DFT results

Crystal; Symmetry; Theory; Result
BaAuZn2Ga; Imm2; DFT (r2SCAN); "electronic DOS in a window of about ±0.2 eV centered on the Fermi energy 0.462 states/eV per atom; isotropically averaged Drude plasma energy 4.488 eV; ρ × λ (directional average) 17.16 10⁻¹⁶ Ω m²"
RuNi2Cu; P-6m2; hybrid DFT (HSE06); minimum optical phonon frequency ω_min at the Γ point (imaginary modes negative) 91.32 cm⁻¹